thiospinel MgCr₂S₄ | r2SCAN | site magnetic moment (max.) 2.80 μ_B | magnetic polarization J 0.53 T | E(lowest non-FM order) − E(FM) 9 meV per magnetic atom
MnFe₃In₄O₁₂ in Pmmn | r2SCAN+U+rVV10 | volume 11.7 A^3/atom
Cu3Be2O5 in P42/mmc | the RPA on the spins' coupling (on r2SCAN+U's orbitals) | RPA energy difference ΔE = E(AFM) − E(FM) -11 meV per magnetic atom
Ca₂Hf₇O₁₆ in R3̄ | the RPA on formation and cohesion (on r2SCAN's orbitals) | atomisation energy per atom within the random phase approximation (RPA) 7.20 eV/atom | E_f (RPA) -3.72 eV/atom